DFT results

Compound, System, Method, Remark, Result
OH-terminated amorphous SiO2 (4.1 OH nm⁻²), "reaction O-H* + HfCl4 → O-HfCl3* + HCl at a full inhibitor layer of tris(dimethylamino)(methyl)silane (bound by SiMe(NMe2)3 + H* → SiC5H15N2* + C2H7N; 1.4 per nm²), supercell area 1.45 nm², p_gas = 10 Pa", transition-state theory on ωB97M-V//r2SCAN+rVV10, not checked against measurements; one patch of a glass that a learned potential made; the slab has a lower form; with estimated vibrations, Arrhenius activation energy of the reaction from the adsorbed state (250 °C) 0.70 eV; log10 of the rate constant of the reaction from the adsorbed state in s⁻¹ (250 °C) 6.3; log10 of the reaction probability per collision (250 °C) -2.7
OH-terminated amorphous Al2O3 (7.2 OH nm⁻²), "reaction [C2H5S2]* + MoO2Cl2 → Cl* + [C2H5S2]MoO2Cl at a full inhibitor layer of 1,2-ethanedithiol (bound by ethanedithiol + OH* → C2H5S2* + H2O; 2.7 per nm²), less one molecule per cell,, supercell area 1.11 nm², p_gas = 10 Pa", transition-state theory on rev-vdW-DF2//r2SCAN+rVV10, not checked against measurements; one patch of a glass that a learned potential made; the slab has a lower form; with estimated vibrations, Arrhenius activation energy of the reaction from the adsorbed state (400 °C) 0.84 eV; log10 of the rate constant of the reaction from the adsorbed state in s⁻¹ (400 °C) 7.0; log10 of the reverse rate constant in s⁻¹ (400 °C) 8.4; log10 of the reaction probability per collision (400 °C) -1.9